When Ag4CuTe3Se8 (C2/m) is calculated with r²SCAN, the resistivity times mean free path along worst axis is 33.2 ×10⁻¹⁶ Ω m².